Simulation summary

When Sr3InPO3 (No. 194) is calculated with SevenNet-0 (machine-learned potential), the lowest optical phonon at the zone centre (negative if imaginary) is -203.6 cm⁻¹.
We ran PET-OMat-S (machine-learned potential) on MgGa2GeN4 (No. 121) and found that its volume is 11.9 Å³ per atom.
We ran rVV10 on HfVPtS6 (No. 156) (on the lattice of HfNbPtS6) and found that its computed band gap is 0.00 eV.
When Hf6NiPt (No. 200) is calculated with MS1, the formation energy is -0.33 eV per atom.
We ran DFT-r2SCAN on CuTlSe2 (No. 115) (remark: without LO-TO splitting) and found that its highest zone-center phonon is 176 cm⁻¹.
We ran DFT-PBEsol on scheelite-type CaMoO4 (I41/a) (+1% biaxial strain in the (001) plane) and found that its energy relative to the unstrained cell is 1.299 meV/atom and its mean in-plane stress, positive in tension is 1.592 GPa.
When Ni6FeSb (No. 65) is calculated with PET-OMat-S (machine-learned potential), the volume is 12.0 Å³ per atom.
When FrRbAg2TeSe (No. 12) is calculated with DFT-PBEsol, the formation energy is -0.61 eV per atom.
When LaYRh2 (Pm) is calculated with MACE-MPA-0 (machine-learned potential), the volume is 22.8 Å³ per atom.
We ran DFT-HSE06 on InGaAlSbP4 (No. 6) and found that its density of states within about 0.4 eV of the Fermi level is 0.083 states/eV per atom and its highest zone-centre vibration of the computed cell is 416.3 cm⁻¹.
We ran DFT-HSE06 on SrCuAgTe2 (I-4m2) and found that its density is 6.454 g/cm³, its mean distance to the nearest neighbour is 2.949 Å, its mean distance from Ag to its 8 nearest neighbours is 2.903 Å and its mean distance from Cu to its 8 nearest neighbours is 2.903 Å.
We ran DFT-PBEsol on Sr2CaAu (No. 38) (remark: without LO-TO splitting) and found that its highest zone-center phonon is 157 cm⁻¹.